DFT results

Compound & Case & Method & Remark & Result \\
\hline
bare tungsten(110) & reaction HfCp(NMe2)3 → C11H22HfN3* + H* (by C-H scission; HfCp(NMe2)3 = (cyclopentadienyl)tris(dimethylamido)hafnium) at a full inhibitor layer of bis(dimethylamino)dimethylsilane (bound by SiMe2(NMe2)2 → SiC4H12N* + C2H6N*; 1.3 per nm²), in-plane cell area 1.48 nm² & optB88-vdW//r²SCAN+rVV10 & not checked against measurements; the inhibitors move aside, over an unknown barrier & transition-state level, with the zero of energy at the separated reactants 0.68 eV; activation barrier from the adsorbed state 1.57 eV; shift of the transition-state energy by the inhibitor, inhibited less uninhibited surface, each at its best site 3.20 eV; E(adsorbed products) − E(separated reactants) -0.11 eV \\
clean Si(100)-p(2×2) surface with asymmetric dimers & Si atom (in H2ISi; bonded to 2 H and I, and to Si of the surface) of reacted SiH2I2 (split into H2ISi (on Si) and I (on Si)), coverage 0.85 × 10¹⁴ cm⁻² & HSE06 ΔSCF on r²SCAN+rVV10 geometries & not checked against measurements; other products may be lower; less sure, as electrons probably drifted into a level that the hole pulls down & Si 2p3/2 core-level shift (CLS) referenced to Si with 2 H and 2 I neighbors in the free SiH2I2 molecule -1.93 eV \\
scission of surface-bound CHCCHC into surface-bound CCHC and CH on Ir(111) & - & harmonic transition-state theory on rev-vdW-DF2 & this method missed its lab check on barriers; a much lower path may exist & decadic logarithm of the forward rate coefficient in s⁻¹ at 200 °C -0.5; decadic logarithm of the forward rate coefficient in s⁻¹ at 300 °C 1.8; decadic logarithm of the forward rate coefficient in s⁻¹ at 400 °C 3.4; log₁₀(k_−1/s⁻¹), reverse step, per site with θ = 1 for each reacting adsorbate, T = 300 °C 1.0 \\
the gas-phase reaction GaMe2(OiPr) + NH3 → GaMe2(NH2) + iPrOH & - & r²SCAN-D4//PBE0-D3(BJ) & not checked against measurements & molar enthalpy of reaction, Δ_rH_m, at 298 K 25.4 kJ mol⁻¹ \\
methylated amorphous SiO2 (a model of SiOCH), with 2.8 Si-CH3 and 1.4 OH per nm² & reaction O-H* + SiMe2Cl2 → O-SiMe2Cl* + HCl (SiMe2Cl2 = dichlorodimethylsilane), 1.45 nm² cell & rev-vdW-DF2//r²SCAN+rVV10 & r2SCAN+rVV10 missed its lab check on barriers; one patch of a glass that a learned potential made; the slab may have a lower form & activation barrier from the adsorbed state 1.10 eV; transition-state level, with the zero of energy at the separated reactants 0.54 eV \\
SiH2(NEt2)2 adsorbed on amorphous InGaZnO4 with 6.9 OH per nm² & coverage 0.43 per nm², reacted: SiC8H23N2 (with H from the surface, on Ga and O) & rev-vdW-DF2//r²SCAN+rVV10 & not checked against measurements; one small patch, and a learned potential made the glass; the surface is metastable, as it has a lower form; other products may be lower & adsorption energy with surface reaction, referenced to the gas-phase molecule (exothermic negative) -1.93 eV \\
clean Si(001)-2×1, strained by +3.0% in its plane & reaction Sb (second layer) + Si (top layer) → Sb (top layer) + Si (second layer) (direct exchange between the top two layers; the two bonded atoms swap places directly, with no adatom or vacancy to help), 2.51 nm² cell & RPBE//r²SCAN+rVV10 & not checked against measurements; a bare dimer is flat rather than buckled in some state; its electronic state is in doubt; on this stretched face a flat dimer may be lower & energy barrier 0.80 eV; ΔE‡_rev 1.60 eV \\
[Si(OH)3(H2O)2]+ in water & trigonal-bipyramidal coordination, total spin 0 & ωB97M-V/SMD//B3LYP-D4 with no outer waters & - & partial charge on Si from IAO population analysis 1.93 e; average IAO charge per hydroxide ligand -0.48 e; average IAO charge per water ligand 0.26 e; net atomic charge of the most positive H from IAO population analysis 0.464 e \\
hydroxylated m-ZrO2(001) with 7.5 bridging OH groups per nm² & reaction O-Hf(NEtMe)3* + H2O → O-Hf(NEtMe)2(OH)* + HNEtMe (co-reactant's ligand exchange; following O-H* + Hf(NEtMe)4 → O-Hf(NEtMe)3* + HNEtMe; the grafted Hf is bonded to two O and one OH of the surface), in-plane supercell area 1.07 nm² & r²SCAN+rVV10 & - & bond distance of the new Hf-O bond in the product state 1.95 Å \\
bilayer GaS (parallel orientation) at sliding coordinate 0.5 (0 = AbbA BccB, 1 = AbbA CaaC) & stacking written from the bottom layer up, anion sites capitalized, field-effect doping with two symmetric gates, 300 K electronic temperature, no relaxation upon doping & rev-vdW-DF2 & not checked against measurements & electronic free energy relative to AbbA BccB stacking with 3×10¹³ electrons per cm² 13.34 meV per unit cell \\
indium gallium oxide (amorphous, 1 In per 5 Ga) & In atom (bonded to 5 O; 2.52 Å from the defect) at interstitial H (charge -1; as H on metal; nearest metals Ga at 1.5 Å, Ga at 2.5 Å, In at 2.5 Å, Ga at 3.0 Å and Ga at 3.2 Å) & HSE06 on r²SCAN geometries & such values missed their lab check, which had only other elements; a learned potential made the glass; usually not the lowest form at this charge; includes a lasting rearrangement of the glass & quadrupole coupling constant C_Q of ¹¹⁵In -135 MHz \\
Si(001)/Si4O5N2 system & Si dangling bond (backed by three Si, a centre of the Pb family) near the interface, 0.9 Å into the Si from interface 1, total charge 0, reaction: Si• + HF → Si-F + H & r²SCAN + harmonic transition-state theory & one path at one site in one model; a route with other bond changes is lower; the released atom ends up bonded, not free; only H's modes are counted; no tunnelling; not checked against measurements & deuterium kinetic isotope effect (kH/kD) on the forward rate constant at 125 °C 4.0; deuterium kinetic isotope effect (kH/kD) on the forward rate constant at 400 °C 2.3; factor by which the reverse reaction is faster with hydrogen than with deuterium at 125 °C 2.3; factor by which the reverse reaction is faster with hydrogen than with deuterium at 400 °C 1.8 \\
hydroxylated α-Al2O3(0001) (15.3 nm⁻² bridging OH) with 5.1 nm⁻² of the OH exchanged for F & removal of one surface atom as AlF3(g), 1.37 nm² slab cell & rev-vdW-DF2//r²SCAN+rVV10 & not checked against measurements; an upper bound & removal energy at the easiest site found, with any ligands taken from the surface 4.61 eV \\
amorphous In-Ga oxide (In:Ga = 1:1) & In atom (with a share of the trapped electrons; neighbours O at 2.08, 2.14, 2.17 and 2.50 Å; nearest metal Ga at 2.55 Å; 2.19 Å from the defect) at an O vacancy (charge 0; the missing O was bonded to 1 In and 2 Ga; nearest metals Ga at 1.6 Å, In at 2.2 Å, Ga at 3.1 Å, Ga at 3.7 Å and In at 3.8 Å) & LAK ΔSCF on r²SCAN geometries & not checked against measurements; a learned potential made the glass & In 3d BE shift vs. mean In BE of the defect-free film -0.51 eV \\
Si3H8* dissociation to SiH3SiH2SiH2* + H* on Ni-terminated δ-Ni2Si(100) (cell axes ordered b < a < c) & - & optB88-vdW//rev-vdW-DF2 & the same calculation in rev-vdW-DF2 missed its lab check; the barrier may be too low, as DFT didn't follow the whole path; it probably has a faster way to split & ETS − E(gas-phase reactant) -3.18 eV \\
a-HfO2 with a surface OH coverage of 6.7 per nm² & H2O adsorbed on a full inhibitor layer of CF3COOH (bound by CF3COOH + OH* → C2O2F3* + H2O; 4.2 per nm²), in-plane cell area 1.19 nm² & rev-vdW-DF2//r²SCAN+rVV10 & r2SCAN+rVV10 missed its lab check on layers' densities and losses; one patch of a glass that a learned potential made & molecular adsorption energy (negative if bound) -1.10 eV \\